Calculations on K2AgFeF6 (R-3, #148) with r2SCAN+U yield an electron density of states mass of 45 m_e, an effective density of conduction states at 300 K of 7.6e+21 per cm³, a distance to the next conduction band of its spin of 0.00 eV, a hole mass of 2.0 m_e, a hole density of states mass of 3.5 m_e and an effective density of valence states at 300 K of 1.6e+20 per cm³.
Calculations on YbMgCdP2 (P3m1, #156) with r²SCAN yield an electron density of states mass of 1.2 m_e, an effective density of conduction states at 300 K of 3.1e+19 per cm³, a distance to the next conduction band of 1.21 eV, a hole mass of 3.8 m_e, a hole density of states mass of 5.5 m_e and an effective density of valence states at 300 K of 3.2e+20 per cm³.
Calculations on MoN2F4 (P-1, #2) with r2SCAN+U+rVV10 yield an electron density of states mass of 28 m_e, an effective density of conduction states at 300 K of 3.7e+21 per cm³, a distance to the next conduction band of its spin of 0.00 eV, a hole density of states mass of 22 m_e, an effective density of valence states at 300 K of 2.6e+21 per cm³ and a distance to the next valence band of its spin of 0.00 eV.
With r2SCAN+U, we obtain for TlHg2UI6 (R-3) an electron density of states mass of 3.5 m_e, an effective density of conduction states at 300 K of 1.7e+20 per cm³, a distance to the next conduction band of its spin of 0.01 eV, a hole mass of 4.7 m_e, a hole density of states mass of 5.4 m_e and an effective density of valence states at 300 K of 3.1e+20 per cm³.
Calculations on Sr2TiF7 (P2_1/c, #14) with r2SCAN+U yield an electron density of states mass of 20 m_e, an effective density of conduction states at 300 K of 2.2e+21 per cm³, a distance to the next conduction band of its spin of 0.00 eV, a distance to the conduction bottom of the other spin of 0.73 eV, a hole density of states mass of 19 m_e and an effective density of valence states at 300 K of 2e+21 per cm³.
With r2SCAN+rVV10, we obtain for Cs3Bi2P3S12 (P21/c) an electron density of states mass of 3.8 m_e, an effective density of conduction states at 300 K of 1.9e+20 per cm³, a distance to the next conduction band of 0.00 eV, a hole mass of 2.8 m_e, a hole density of states mass of 5.4 m_e and an effective density of valence states at 300 K of 3.1e+20 per cm³.
Calculations on spinel Y2CdSe4 (Fd-3m) with r2SCAN+rVV10 yield an electron density of states mass of 0.21 m_e, an effective density of conduction states at 300 K of 2.5e+18 per cm³, a distance to the next conduction band of 1.18 eV, a hole mass of 0.86 m_e, a hole density of states mass of 2.1 m_e and an effective density of valence states at 300 K of 7.8e+19 per cm³.
Calculations on K2AlH4F (P4/mmm, #123) with r²SCAN yield an electron density of states mass of 0.57 m_e, an effective density of conduction states at 300 K of 1.1e+19 per cm³, a distance to the next conduction band of 1.67 eV, a hole mass of 1.1 m_e, a hole density of states mass of 1.1 m_e and an effective density of valence states at 300 K of 2.7e+19 per cm³.
With r2SCAN+U+rVV10, we obtain for Rb2MnBr4 (P2_1/m, #11) an electron density of states mass of 0.42 m_e, an effective density of conduction states at 300 K of 6.9e+18 per cm³, a distance to the next conduction band of its spin of 0.31 eV, a hole mass of 3.5 m_e, a hole density of states mass of 5.1 m_e and an effective density of valence states at 300 K of 2.9e+20 per cm³.
With r2SCAN+rVV10, we obtain for C24H12Br2O6 (P-1, #2) an electron density of states mass of 4.1 m_e, an effective density of conduction states at 300 K of 2e+20 per cm³, a distance to the next conduction band of 0.04 eV, a hole mass of 5.3 m_e, a hole density of states mass of 6.4 m_e and an effective density of valence states at 300 K of 4.1e+20 per cm³.
Calculations on ZnMnTi2O6 (R3) with r2SCAN+U yield an electron density of states mass of 13 m_e, an effective density of conduction states at 300 K of 1.2e+21 per cm³, a distance to the next conduction band of its spin of 0.01 eV, a hole mass of 5.6 m_e, a hole density of states mass of 6.5 m_e and an effective density of valence states at 300 K of 4.2e+20 per cm³.
Calculations on Cs2LuScS4 (P-3m1, #164) with r2SCAN+rVV10 yield an electron density of states mass of 1.5 m_e, an effective density of conduction states at 300 K of 4.6e+19 per cm³, a distance to the next conduction band of 0.42 eV, a hole mass of 1.0 m_e, a hole density of states mass of 2.4 m_e and an effective density of valence states at 300 K of 9.5e+19 per cm³.
With r²SCAN, we obtain for CaMg2F6 (C2/m, #12) an electron density of states mass of 0.59 m_e, an effective density of conduction states at 300 K of 1.1e+19 per cm³, a distance to the next conduction band of 2.09 eV, a hole mass of 13 m_e, a hole density of states mass of 23 m_e and an effective density of valence states at 300 K of 2.7e+21 per cm³.
Calculations on LiHgSCl (R3m, #160) with r2SCAN+rVV10 yield an electron density of states mass of 0.16 m_e, an effective density of conduction states at 300 K of 1.6e+18 per cm³, a distance to the next conduction band of 3.91 eV, a hole mass of 0.55 m_e, a hole density of states mass of 2.0 m_e and an effective density of valence states at 300 K of 6.9e+19 per cm³.
Calculations on SrUO2N (I4/mcm, #140) with r²SCAN yield an electron density of states mass of 3.4 m_e, an effective density of conduction states at 300 K of 1.6e+20 per cm³, a distance to the next conduction band of its spin of 0.00 eV and a distance to the next valence band of its spin of 0.71 eV.
Calculations on rutile-type calcium dibromide (P4_2/mnm, #136) with r2SCAN+rVV10 yield an electron density of states mass of 0.86 m_e, an effective density of conduction states at 300 K of 2e+19 per cm³, a distance to the next conduction band of 0.26 eV, a hole mass of 1.7 m_e, a hole density of states mass of 1.7 m_e and an effective density of valence states at 300 K of 5.5e+19 per cm³.